## Ru substituting for Ni at the Σ7 (321)[-111] symmetric tilt grain boundary in CsCl-type NiAl, solute swapped for a Ni atom 0.5 Å from the plane of the boundary, one per 0.92 nm² of boundary area
r²SCAN results
remark: not checked against measurements
segregation energy from a substitutional site in bulk NiAl (negative if bound): -0.02 eV